Simulation summary

Formula, Space group, System, Method, Remark, Result
Ca5Ir3O12, No. 189, -, SevenNet-l3i5 (machine-learned potential), -, elastic tensor component C44 49.03 GPa; Poisson's ratio ν_H in the Hill approximation 0.284; aggregate compressional wave velocity V_P 5.316 km/s; polycrystalline transverse sound velocity 2.921 km/s; Debye temperature derived from elastic moduli 416.5 K
NbPd8Ti2, No. 2, "Cu replacing Pd (Cu_Pd) (site 1 of 4), substituted fraction x = 1/24", HSE06 hybrid DFT, doubtful: it includes the strain energy of another functional's geometry, substitution energy E_sub 0.83 eV